DFT results

Ge4S6SeTe (space group R3m) by PBEsol -> formation energy -0.19 eV/atom
Cu<sub>4</sub>NiZr (space group No. 216) by PBEsol -> resistivity at 300 K 25.1 μΩ cm
VPbO2 (space group R-3m), +3% uniaxial strain along [1-100] by PBEsol (remark: without LO-TO splitting) -> highest zone-center phonon 491 cm-1
Al<sub>2</sub>Ga<sub>2</sub>S<sub>7</sub>Sr (space group No. 2) by r2SCAN -> volume 24.5 Å³/atom
AsF<sub>6</sub>NS<sub>2</sub> (space group No. 12), under 0.5 GPa pressure by r2SCAN+D3(BJ) -> lowest optical phonon at the zone centre (negative if imaginary) 61.98 cm⁻¹
Br<sub>3</sub>ClH<sub>2</sub>Sc<sub>2</sub> (space group No. 156) by LDA -> electron effective mass 1.49 m_e
MoPd<sub>3</sub>Zn<sub>2</sub> (space group No. 123) by PBEsol -> bulk modulus 194 GPa
BrH phase III, under 1.5 GPa pressure by SCAN0 -> computed smallest direct gap 6.987 eV
LaRh<sub>2</sub>Zn<sub>3</sub> (space group No. 191) by r2SCAN -> formation energy -0.57 eV/atom
Cd<sub>6</sub>S<sub>5</sub>Se (space group No. 157) by PET-OMat-S (machine-learned potential) (remark: without LO-TO splitting) -> highest zone-center phonon 275 cm-1
InNiSn (space group No. 216) by LDA -> formation energy -0.24 eV/atom
SSb<sub>6</sub>Se<sub>2</sub>Zn<sub>3</sub> (space group No. 8) by LDA -> volume 26.6 Å³/atom